DFT results

Within MACE-MPA-0 (machine-learned potential), ScPd4ZnIn2 (Immm, No. 71) (remark: doubtful: it relaxed to a cell whose proportions differ from the given one's by over 8%) is found to have a formation energy of -0.64 eV/atom.

NbPtSi (Pnma, No. 62) was studied in DFT-LDA (remark: doubtful: it includes the strain energy of another functional's geometry), where its formation energy equals -0.85 eV/atom.

Ca2Y4HfTiP8 (C2/m, No. 12) was studied in DFT-LDA (remark: doubtful: it includes the strain energy of another functional's geometry), where its formation energy equals -1.42 eV/atom.

MnCoPtAl (F-43m, No. 216) was studied in SevenNet-0 (machine-learned potential), where its formation energy equals -0.55 eV/atom.

Within AM05, Rh2Pt3 (I4/mmm) (remark: doubtful: it includes the strain energy of another functional's geometry) is found to have a formation energy of 0.00 eV/atom.

Within DFT-LDA, Na2HgSe2 (I4/mmm, No. 139) (remark: doubtful: it includes the strain energy of another functional's geometry) is found to have a formation energy of -0.67 eV/atom.

NbMoCr3C2 (Cm) was studied in HSE06 hybrid DFT, where its formation energy equals 0.29 eV/atom.

Within SevenNet-0+D3(BJ) (machine-learned potential), Hf3TiS4Se4 (Pm, No. 6) is found to have a formation energy of -1.46 eV/atom.

Hf2TiRh3 (P4/mmm, No. 123) was studied in DFT (PBEsol), where its formation energy equals -0.78 eV/atom.

Within PET-MAD-S 1.6 (machine-learned potential), a free-standing 2D crystal of La2SeSTe4 (Amm2, No. 38) (layer number N = 1) (remark: doubtful: it includes the strain energy of another functional's geometry) is found to have a formation energy of -1.45 eV/atom.

Within DFT (PBEsol), Sc3As2S (C2/c) is found to have a formation energy of -1.63 eV/atom.

Sc3Cu3Se4S2 (Cm, No. 8) was studied in DFT-LDA (remark: doubtful: it includes the strain energy of another functional's geometry), where its formation energy equals -1.20 eV/atom.

Ca4Rh2Zn3 (C2/m, No. 12) was studied in PET-OMat-S (machine-learned potential), where its formation energy equals -0.39 eV/atom.

Within DFT (PBEsol), Zr5NbAu2 (P-4m2, No. 115) is found to have a formation energy of -0.35 eV/atom.

Within revTPSS, Ba2SrIrO6 (C2/m, No. 12) (remark: doubtful: it includes the strain energy of another functional's geometry) is found to have a formation energy of -2.07 eV/atom.

SrN (strontium mononitride) (C2/m, No. 12) was studied in r2SCAN meta-GGA, where its formation energy equals -0.65 eV/atom.